Computed values

Calculations on Sc diffusion in bulk Al with PBEsol (remark: the same calculation in r2SCAN missed its lab check) yield a total activation energy for diffusion of 1.63 eV.
Calculations on gaseous thiophene with binary-encounter-Bethe (BEB) theory on G0W0 levels//ωB97X-D3(BJ) (remark: this method missed its lab check) yield a total electron ionization (EI) cross-section maximum of 13.1 Å².